Computed values

zinc-blende GaP (space group F-43m), Cu on Ga's site, charge -1, spin 1/2, about C1 symmetry, nucleus: P with 4 Ga at 2.36 to 2.38 Å, 5.89 Å from the atom with the most spin, mean of 2 alike
functional: DD-PBE0 on HSE06 geometries
remark: the isotropic part lacks core polarization
isotropic component of the phosphorus-31 hyperfine tensor: 20.8 MHz
³¹P anisotropic hyperfine coupling constant b (A∥ = a + 2b): 10.9 MHz

cubic InP (space group F-43m), phosphorus-magnesium pair (P_In–Mg_In), charge 0, spin 1/2, about C1 symmetry, nucleus: P with 3 In at 2.56 to 2.57 Å and 1 P at 2.64 Å, with the most spin
functional: DD-PBE0 on HSE06 geometries
remark: the isotropic part lacks core polarization
isotropic component of the phosphorus-31 hyperfine tensor: 690 MHz
³¹P anisotropic hyperfine coupling constant b (A∥ = a + 2b): 101 MHz

HfSiO4 (space group I41/amd), phosphorus-nitrogen pair (P_Si–N_O), charge -1, spin 1/2, about C1 symmetry, nucleus: P with 3 O at 1.55 to 1.58 Å and 1 N at 1.56 Å, part of the defect, 3.65 Å from the atom with the most spin
functional: DD-PBE0 on HSE06 geometries
remark: this charge is never the stable one; the isotropic part lacks core polarization
isotropic component of the phosphorus-31 hyperfine tensor: 2.98 MHz
³¹P anisotropic hyperfine coupling constant b (A∥ = a + 2b): 3.05 MHz

Si2N2O (space group Cmc21), Al on Si's site next to P on Si's site, charge +1, spin 1/2, about C1 symmetry, nucleus: P with 1 O at 1.52 Å and 3 N at 1.64 to 1.65 Å, part of the defect, 4.05 Å from the atom with the most spin
functional: PBEsol on HSE06 geometries
remark: the isotropic part lacks core polarization; in a test radical the isotropic part was over 25% off the all-electron value
isotropic component of the phosphorus-31 hyperfine tensor: -0.96 MHz
³¹P anisotropic hyperfine coupling constant b (A∥ = a + 2b): 0.24 MHz

diamond-cubic Ge (space group Fd-3m), vacancy-phosphorus pair (Va_Ge–P_Ge), at the measured lattice, charge 0, spin 1/2, about Cs symmetry, nucleus: P with 3 Ge at 2.38 Å, part of the defect, 3.75 Å from the atom with the most spin
functional: HSE06
remark: probably depends on the cell's size; sensitive to the k-mesh; rough, as it's sensitive to the k-mesh; the isotropic part lacks core polarization
isotropic component of the phosphorus-31 hyperfine tensor: 1.77 MHz
³¹P anisotropic hyperfine coupling constant b (A∥ = a + 2b): 0.40 MHz

wurtzite GaN (space group P63mc), phosphorus-lithium pair (P_N–Li_Ga), charge -1, spin 1/2, about C3v symmetry, nucleus: P with 3 Ga at 2.24 Å and 1 Li at 2.37 Å, part of the defect and with the most spin
functional: PBEsol on HSE06 geometries
remark: the isotropic part lacks core polarization; in a test radical the isotropic part was over 25% off the all-electron value
isotropic component of the phosphorus-31 hyperfine tensor: 512 MHz
³¹P anisotropic hyperfine coupling constant b (A∥ = a + 2b): 161 MHz